Crystal, Space group, System, Functional, Remark, Result, experimental value
Zr2Ir6Pt7Al5, P4/mmm, (001) surface, r2SCAN meta-GGA, -, surface energy per unit area 2.10 J/m², -
ScSeBr, Pmmn, -, HSE06 hybrid DFT, -, calculated min. direct gap 2.38 eV, -
"ZnTe doped to 10^19.6 cm⁻³ with phosphorus, grown at 1000 °C in 10^0 bar of hydrogen with the anion chemical potential a fraction 0.2 of the way from the anion-poor to the anion-rich limit, and subsequently annealed at 400 °C", -, -, VASP (PBEsol with hybrid band edges), -, log₁₀(p/cm⁻³) 19.55; common logarithm of the compensating charge per cubic centimetre 18.66; decimal logarithm of the solubility in atoms per cubic centimetre 19.41; μ − μ_sat 0.0946 eV, -
Sn₄Ir₄LaBa, P4mm, -, DFT (PBE), -, average volume per atom 23.0 A^3/atom, -
W₅B₂, Cmmm, (111) surface, r2SCAN meta-GGA, -, electron work function 4.95 eV, -
Rh₂Ra, P4₃32, -, r2SCAN meta-GGA, -, enthalpy of formation -0.10 eV/atom, -
C15 Laves phase Pd₂Ba, -, (331) surface, r2SCAN+rVV10, -, surface energy per unit area 1.17 J/m², -
Pd₂NpSi₂, I4/mmm, -, r2SCAN meta-GGA, -, average volume per atom 17.4 A^3/atom, -
"Si: the Si(001) surface with 1 Al and 3 N added, structure e69de1", -, -, our DFT code (PBEsol), -, total energy change from the initial state -3.97 eV, -
"I/Br-terminated Ge(111) (I:Br = 2:1, ε = +3%)", -, -, DFT (PBEsol), -, grafting energy -0.707 eV per site, -
Sn₂AuPt₅, I4mm, -, r2SCAN meta-GGA, -, mass per unit volume 17.58 g/cc; energy relative to competing phases 85 meV per atom; E_coh 5.08 eV/atom; total DOS at the Fermi energy 0.37 per eV per atom, -
CuTaN2, P63/mmc, -, r2SCAN+rVV10, -, magnetic moment 0.00 μB/atom, -
Pd₂Ba₂As, Immm, -, r2SCAN meta-GGA, -, enthalpy of formation -0.82 eV/atom, -
AlZn₂Zr, Fm3̄m, -, DFT (PBE), -, magnetic moment 0.00 μB/atom, -
KAlMo2O8, P-3m1, -, DD-r2SCANH with spin-orbit coupling, -, calculated band-gap energy 7.25 eV, -
Ag₂BrCl, R3̄m, -, r2SCAN+rVV10, -, magnetic moment 0.00 μB/atom, -
Sc₂SrSb, Cmcm, -, "r2SCAN+rVV10, with faces that a learned potential relaxed and DFT didn't", -, energy of formation of a 5 nm nanocrystal based on surface slabs optimised with an ML potential instead of DFT -0.551 eV/atom, -
CuBe2GaSe4, I-42m, (110) surface, "HSE06, with the vacuum from r2SCAN+rVV10", -, IP (HSE06) 5.88 eV; HSE06 electron affinity of the most stable surface 3.14 eV, -
ScCaO₂Cl, C2/m, -, r2SCAN meta-GGA, -, average volume per atom 17.3 A^3/atom, -
TiMoRu2As2, P21/m, -, r2SCAN meta-GGA, -, magnetic moment 0.07 μB/atom, -
Ni₄Nb₃Ti₃Si₆, Cm, spin polarization neglected, r2SCAN meta-GGA, -, mass per unit volume 6.25 g/cc; E_coh 5.78 eV/atom; total DOS at the Fermi energy 0.468 per eV per atom, -
Ga₂In₆PtO₈, Fm3̄m, -, "r2SCAN (on a learned potential's structures, which DFT didn't relax again where its forces were small, with any size correction from that potential's own relaxations)", -, Cu interstitial migration barrier 0.44 eV, -
thallium(I) metavanadate, Pbcm, -, r2SCAN+rVV10, -, average volume per atom 16.1 A^3/atom, -
LaSr₂F₇, Imm2, "element: F, temperature: 800, vacancies: 0", "PET-MAD corrected by r2SCAN, by classical dynamics", -, "log₁₀ F tracer diffusivity (or upper bound) in the defect-free crystal at 800 K from MD with a DFT-corrected potential -5.99 cm²/s; log₁₀ σ_F (ionic, 800 K, perfect crystal, value or upper limit) -0.72 log₁₀ of S/cm", -
wolfram, Im3̄m, (110) surface, DFT (PBE), -, surface energy per unit area 3.26 J/m², W (Im-3m): mean surface energy 2.9 J/m²
NiLu, Cmcm, "(010) surface, spin polarization neglected", DFT (PBE), -, surface energy per unit area 1.04 J/m², -
MgKP, P4/nmm, (001) surface, r2SCAN+rVV10, -, valence band maximum below the vacuum level 2.07 eV, -
Al₄Pt₃IrH, R3, spin polarization neglected, r2SCAN meta-GGA, -, mass per unit volume 12.44 g/cc; E_coh 5.37 eV/atom; total DOS at the Fermi energy 0.115 per eV per atom, -
BeHf, Cmcm, -, r2SCAN meta-GGA, -, mass per unit volume 10.04 g/cc; energy relative to competing phases 45 meV per atom; E_coh 5.19 eV/atom; total DOS at the Fermi energy 0.84 per eV per atom, -
CaIrSi3, I4mm, -, r2SCAN meta-GGA, -, enthalpy of formation -0.67 eV/atom, -
BiTlO₂, P2/c, (010) surface, "HSE06, with the vacuum from r2SCAN+rVV10", -, IP (HSE06) 4.64 eV; HSE06 electron affinity of the most stable surface 3.02 eV, -
boron-doped diamond (C) with [B] = 10^20.38 cm⁻³ grown at 1700 °C, -, -, VASP (PBEsol), "in holes, at the solubility limit", log₁₀ of the upper limit on doping in cm⁻³ 20.32, -